r2SCAN+D3(BJ) predicts that a P dopant on a Se site (P$_\text{Se}$) (site 3 of 3) in TiSe$_3$ in P2$_1$/m, monoclinic (1 of 24 replaced) has a lattice constant a of 5.293 Å, a lattice constant b of 3.519 Å, a lattice constant c of 9.256 Å, a mean distance from the doped site to its 4 nearest neighbours of 2.659 Å and a change in volume per atom of -0.914 %.